DFT results

According to r2SCAN+U, FePaMoO6 [P-31c] has an ab-plane effective electron mass of 1.1 mₑ and an electron effective mass along the c axis of 1.8 mₑ.